DFT results

RuPtNi2Al4 (P4mm) by r²SCAN → lattice parameter along the a axis 3.006 Å, c lattice constant 11.34 Å, ρ_calc 8.449 g/cm^3, avg. NN distance r_NN 2.529 Å, shortest nearest-neighbor distance 2.500 Å
Ca3Cu4Si2 (C2/m), neutral Ca vacancy (VCa) (13-fold site), 27 atoms per supercell, pure elements as reference by vdW-DF3-opt2 (remark: doubtful: it includes the strain energy of another functional's geometry) → ΔE_f 2.66 eV
Fe4Co5Al3 (Imm2) by PBEsol → net magnetization 1.17 μB/atom
BiAl3O6 (C2) by SevenNet-0 (machine-learned potential) → Hill-averaged shear modulus G_H 33.13 GPa, E_VRH 85.66 GPa, largest normal-mode wavenumber at the simulation cell's Brillouin-zone center 867.9 cm⁻¹, polycrystalline Poisson's ratio ν (Hill average) 0.293, polycrystalline longitudinal sound velocity 5.002 km s⁻¹, polycrystalline shear wave velocity 2.708 km s⁻¹
La9In3O2 (P-3m1), Sn incorporated on the In sublattice (SnIn) (site 2 of 2), 1/6 substitution by PBEsol → energy of substitution -0.66 eV
Fe9PtNi2 (P4/mmm), Al incorporated on the Fe sublattice (AlFe) (next to 8 Fe), 1/18 substitution by r²SCAN (remark: doubtful: the cells may differ in a second way, such as a distortion that only some of them made, so their differences needn't come from the stated change) → net spin magnetization integrated over the cell 49.59 Bohr magnetons
Sc2NiIn2Sn4(1 0 0) surface (Cmmm), slab thickness = 8.5 Å by r2SCAN+rVV10 → γ_surf 1.14 J/m^2
Al3BAs2P2 (Cm) by GAM → K_0 83 GPa
Sr2Ir2Sn(1 0 0) surface (C2/c), slab thickness = 9.9 Å by HSE06 → electron work function 2.98 eV
TaWMo2(1 1 0) surface (P4/mmm), slab thickness = 6.7 Å by LDA (remark: doubtful: it includes the strain energy of another functional's geometry) → γ_surf 3.58 J/m^2
Pb4S2SeTe (R-3m), Bi substituting for Pb (next to 3 S and 3 Se), 1 in 16 by r²SCAN → lattice parameter along the a axis 4.366 Å, c lattice constant 42.50 Å, average distance from the dopant site to its 6 nearest neighbors 2.944 Å, ΔV_atom/V_atom -0.064 %
CoSi4 (P3_121), neutral Si vacancy (VSi) (site 3 of 3), 30 atoms per supercell by HISS (remark: doubtful: the average over energy may be far from the value at the Fermi level itself, and can even change the other way) → density of states within about 0.4 eV of the Fermi energy 0.174 states/eV per atom
barium zincate(1 0 0) surface (Pna2_1), slab thickness = 12.6 Å by HISS → ionization potential (IP) 4.12 eV
InFe3Ir4O14 (R-3m) by r²SCAN (remark: not the ground state; doubtful) → K_0 215 GPa
CdCo2F6 (P-31m), (10-10) surface, 4.5 Å film by r²SCAN → electron affinity 3.85 eV
MgPt5P (P4/mmm), Cl substituting for P, 1 in 4 by r²SCAN → energy of substitution 4.63 eV
HgPF6Br (P1) by rVV10 (remark: without LO-TO splitting) → top zone-centre optical mode 782 cm⁻¹
MgY3N (Pm-3m), neutral O interstitial, 40-atom cell, from the pure elements by PBEsol → ΔE_f -5.40 eV
wolframite-type gallium tantalate, Lu incorporated on the Ta sublattice (LuTa), 1/8 substitution by HSE06 (remark: doubtful: two programs disagree under PBEsol) → net spin magnetization integrated over the cell 2 Bohr magnetons
Mg3La4Ge (P4/mmm) by PET-MAD-S 1.6 (machine-learned potential) → K_0 41 GPa
Ce2Pd4CuGa3 (P-4m2) by PBEsol → density of states within about 0.4 eV of the Fermi energy 1.947 states/eV per atom, DOS spin polarization near E_F 43.70 %, maximum local spin moment 0.595 Bohr magnetons
CaMg8Rh4 (C2/m) by HSEsol → density of states within about 0.4 eV of the Fermi energy 0.331 states/eV per atom
CaSn2Te3 (P-3m1), (10-10) surface, 3.9 Å film by r2SCAN+rVV10 → calculated lowest direct bandgap 0.724 eV
vanadium diselenide (P6_3/mmc), free-standing 2D crystal, 2 ML by r²SCAN → calculated energy gap 0.00 eV